DFT results

* dissociative electron attachment to gas-phase SiCl3I yielding SiCl2I⁻ + Cl: ωB97M-V//ωB97X-D3(BJ) (remark: not checked against measurements) thermochemical threshold energy at 0 K 1.44 eV
* the reaction MoO2* → MoO* + O* on Si-terminated tetragonal MoSi2(112): rev-vdW-DF2 (remark: a much lower path may exist) Mo-O distance in the transition state (breaking bond) 2.21 Å, magnitude of the transition state's imaginary frequency (rigid slab) 101 cm-1, net Bader charge on the adsorbate in the transition state -2.03 e, zero-point correction to the forward barrier -0.02 eV